Simulation summary

[DD-PBE0 on HSE06 geometries] 4H-CSi (space group P6₃mc), Ga–Ga complex (Ga_Si–Ga_Si), 4H polytype, -1 charge state, spin-1/2, Si_h and Si_h sites, roughly Cs symmetry: N↑ − N↓ summed over all C atoms = 0.90 electrons, N↑ − N↓ summed over all Ga atoms = 0.06 electrons, N↑ − N↓ summed over all Si atoms = 0.04 electrons